gaseous GeMe(NMe2)⁺, doublet, cation of: (dimethylamido)(methyl)germanium / ωB97X-D3(BJ) / zero-point energy: 3.251 eV
gaseous WI5, name: tungsten pentaiodide / ωB97X-D3(BJ) / zero-point energy: 0.097 eV / lowest harmonic wavenumber: 6 cm-1 / highest harmonic wavenumber: 261 cm-1
gaseous ZrMeF2, name: difluoro(methyl)zirconium / ωB97X-D3(BJ) / zero-point energy: 1.015 eV / lowest harmonic wavenumber: 65 cm-1 / highest harmonic wavenumber: 3128 cm-1
gaseous MgI(NH2)⁻, doublet, anion of: amidoiodomagnesium / ωB97X-D3(BJ) / zero-point energy: 0.661 eV / lowest harmonic wavenumber: 96 cm-1 / highest harmonic wavenumber: 3640 cm-1
gaseous Rh(hfac), name: (hexafluoroacetylacetonato)rhodium / ωB97X-D3(BJ) (remark: a ground state's spin is unsure) / zero-point energy: 1.836 eV
gaseous IrMe(CO)⁺, doublet, cation of: carbonyl(methyl)iridium / ωB97X-D3(BJ) / zero-point energy: 1.217 eV / lowest harmonic wavenumber: 124 cm-1 / highest harmonic wavenumber: 3177 cm-1
gaseous Ru(CO)4⁻, doublet, anion of: tetracarbonylruthenium / ωB97X-D3(BJ) / zero-point energy: 0.860 eV
gaseous SeF4, name: selenium tetrafluoride / ωB97X-D3(BJ) / zero-point energy: 0.267 eV / lowest harmonic wavenumber: 170 cm-1 / highest harmonic wavenumber: 768 cm-1
gaseous Ru(O2CH)3, name: tris(formato)ruthenium / ωB97X-D3(BJ) / zero-point energy: 2.029 eV
gaseous BH(OH)⁻, singlet, anion of: hydrido(hydroxo)boron / ωB97X-D3(BJ) / zero-point energy: 0.624 eV
gaseous V(NMe2)3, name: tris(dimethylamido)vanadium / ωB97X-D3(BJ) / zero-point energy: 6.689 eV
gaseous MoCp, name: (cyclopentadienyl)molybdenum / ωB97X-D3(BJ) / zero-point energy: 2.249 eV
gaseous HfCl3(Me-amd), name: trichloro(N,N'-dimethylacetamidinato)hafnium / ωB97X-D3(BJ) / zero-point energy: 3.694 eV
gaseous Ir(hfac)(CO)2⁻, doublet, anion of: dicarbonyl(hexafluoroacetylacetonato)iridium / ωB97X-D3(BJ) / zero-point energy: 2.267 eV
gaseous BF3(py), name: trifluoro(pyridine)boron / ωB97X-D3(BJ) / zero-point energy: 2.867 eV
gaseous InMe2(NEtMe)⁻, doublet, anion of: (ethylmethylamido)dimethylindium / ωB97X-D3(BJ) / zero-point energy: 4.857 eV
gaseous Ir(NH3)⁺, triplet, cation of: ammineiridium / ωB97X-D3(BJ) / zero-point energy: 1.077 eV / lowest harmonic wavenumber: 500 cm-1 / highest harmonic wavenumber: 3540 cm-1
gaseous InH(OMe)2⁺, doublet, rearranged, cation of: hydridodimethoxoindium / ωB97X-D3(BJ) / zero-point energy: 2.397 eV
gaseous MoCpH(CO)3⁺, doublet, cation of: tricarbonyl(cyclopentadienyl)hydridomolybdenum / ωB97X-D3(BJ) / zero-point energy: 3.214 eV
gaseous BCl3⁺, doublet, cation of: boron trichloride / ωB97X-D3(BJ) / zero-point energy: 0.198 eV
gaseous YH3⁺, doublet, rearranged, cation of: yttrium trihydride / ωB97X-D3(BJ) / zero-point energy: 0.488 eV
gaseous Fe(O2CH)2⁺, sextet, cation of: bis(formato)iron / ωB97X-D3(BJ) / zero-point energy: 1.316 eV
gaseous Si(OMe)3(O2CH)⁻, doublet, anion of: (formato)trimethoxysilane / ωB97X-D3(BJ) (remark: the ion is at best metastable) / zero-point energy: 4.137 eV
gaseous Sn(OH)(dmap)⁺, doublet, cation of: (1-dimethylamino-2-propoxo)(hydroxo)tin / ωB97X-D3(BJ) / zero-point energy: 5.105 eV
gaseous tBu-amd⁺, singlet, rearranged, cation of: the neutral radical of the N,N'-di-tert-butylacetamidinato ligand / ωB97X-D3(BJ) / zero-point energy: 8.195 eV
gaseous In(allyl)Me2⁻, doublet, rearranged, anion of: (allyl)dimethylindium / ωB97X-D3(BJ) / zero-point energy: 3.757 eV
gaseous MoO(NH2)2, name: diamidooxomolybdenum / ωB97X-D3(BJ) (remark: a ground state's spin is unsure) / zero-point energy: 1.470 eV / lowest harmonic wavenumber: 144 cm-1 / highest harmonic wavenumber: 3664 cm-1
gaseous 4-MeC6H4NH2⁺, doublet, cation of: 4-methylaniline / ωB97X-D3(BJ) / zero-point energy: 3.981 eV
gaseous WCp(CO)⁻, singlet, anion of: carbonyl(cyclopentadienyl)tungsten / ωB97X-D3(BJ) (remark: a ground state's spin is unsure; the ion may have a lower form) / zero-point energy: 2.483 eV
gaseous MoCl5(SMe)⁺, doublet, rearranged, cation of: pentachloro(methanethiolato)molybdenum / ωB97X-D3(BJ) / zero-point energy: 1.301 eV
gaseous AlCl(PH3)⁻, doublet, anion of: chloro(phosphine)aluminium / ωB97X-D3(BJ) / zero-point energy: 0.709 eV / lowest harmonic wavenumber: 50 cm-1 / highest harmonic wavenumber: 2453 cm-1
gaseous As(CF3)3⁻, doublet, anion of: tris(trifluoromethyl)arsine / ωB97X-D3(BJ) / zero-point energy: 1.093 eV